Calculated properties

CsCl-type CoSi (Pm-3m)
functional: DFT (PBE)
remark: doubtful: the cell is unstable against strain in DFT
shear modulus (Hill average): 25.52 GPa
Young's modulus (Hill average): 73.50 GPa
elastic constant C11: 209.2 GPa
elastic constant C12: 201.9 GPa
elastic constant C44: 68.36 GPa
Poisson's ratio (Hill average): 0.440

ordered Ba0.5Sr0.5TiO3 (P4/mmm)
functional: DFT (PBE)
remark: doubtful
hole mass (harmonic mean over directions): 1.169 m_e

PbSSeSn, two-dimensional structure
functional: DFT (PBE)
remark: doubtful
ionization potential: 3.78 eV

LuFe6Ge3Si3 (P-6m2)
functional: SevenNet-l3i5 (machine-learned potential)
bulk modulus: 160 GPa

H2MgO5S (C2/c)
functional: r2SCAN meta-GGA
formation energy: -1.80 eV/atom
measured: formation enthalpy -380.4 kcal/mol, or -1.833 eV/atom (298 K)

cubic BaTiO3 (Pm-3m), -0.8% biaxial strain in the (001) plane
functional: r2SCAN meta-GGA
density: 6.140 g/cm³
mean distance to the nearest neighbour: 2.151 Å
shortest distance from Ba to its first shell of neighbours: 2.802 Å
longest distance from Ba to its first shell of neighbours: 2.821 Å
strain normal to the (001) plane: 0.590 %
measured: unstrained BaTiO3 (cubic, Pm-3m): density 6.02 g/cm³

Al4CuNi (Cmmm)
functional: DFT (PBEsol)
volume: 15.4 Å³/atom

ordered MnSe0.5Te0.5 (Cm)
functional: PET-OMat-S (machine-learned potential)
remark: doubtful
formation energy: -0.21 eV/atom

monoclinic InSe (C2/m)
functional: PBEsol+D3(BJ)
calculated smallest direct gap: 0.924 eV
measured: InSe (layered): smallest direct gap 1.42 eV (optical)

magnesium germanium nitride (P3m1)
functional: PET-MAD-S 1.6+D3(BJ) (machine-learned potential)
volume: 11.8 Å³/atom

Sc2Se2Te, sheet, +2.4% biaxial strain in its plane
functional: r2SCAN meta-GGA
ionization potential: 6.18 eV

24R-silicon carbide, (0001)-plane biaxial strain: -1.5%, cell clamped out of plane
functional: GFN1-xTB (tight binding)
hole mass (harmonic mean over directions): 1.066 m_e
measured: SiC (6H, P63mc): hole mass 1 m_e (p-type, Hall measurements)